Q: What does r2SCAN on HSE06 geometries give for B on C's site next to a vacancy of C in C in Fd-3m (charge -1, spin 1, about C3v symmetry, nucleus: C with 4 C at 1.54 to 1.55 Å, 2.45 Å from the atom with the most spin, mean of 6 alike) (remark: in a test radical the isotropic part was over 25% off the all-electron value)?
A: The isotropic ¹³C hyperfine coupling a is 15.7 MHz and the axial ¹³C hyperfine coupling b (A∥ = a + 2b) is 2.12 MHz.